Within r2SCAN meta-GGA, a Zn atom (bonded to 4 O; 2.65 Å from the defect) at interstitial H (charge +1; as a hydroxyl; nearest metals Zn at 2.4 Å, Zn at 2.5 Å, Zn at 2.5 Å, Zn at 2.6 Å and Zn at 2.7 Å) in amorphous In-Zn oxide (In:Zn = 1:5) (remark: not checked against measurements; a learned potential made the glass; includes a lasting rearrangement of the glass; without the cell's charged background, about 0.2 eV higher per unit of positive charge; with the core hole its sign may differ) is found to have an initial-state Zn 1s core-level shift (CLS) from the mean Zn binding energy in the defect-free film of 0.27 eV and an initial-state Zn 1s core-level binding energy shift relative to the same atom in the defect-free structure of 0.12 eV.